Calculated properties

formula; space group; case; theory; energy of the cheapest swap of two unlike atoms [eV]
CuGa2AsSe2; I-4m2; -; DFT (r2SCAN); 0.64
AlCd2AgS4; Pmn2_1; elements: metals; r2SCAN+rVV10; 0.31